DFT results

Task: estimate the transition-state theory on rev-vdW-DF2//r2SCAN+rVV10 result for the reaction HfCp(NMe2)3 → C11H22HfN3* + H* (by C-H scission; HfCp(NMe2)3 = (cyclopentadienyl)tris(dimethylamido)hafnium) at a full inhibitor layer of CF3COOH (bound by CF3COOH → C2O2F3* + ½ H2; 6.3 per nm²), less one molecule per cell, on clean Ru(0001) surface (1.57 nm² surface unit cell, gas-phase pressure of 10 Pa) (remark: not checked against measurements; a product has no bond to the surface, and might desorb; with estimated vibrations).
Answer: log10 of the reverse rate constant in s⁻¹ (250 °C) -6.9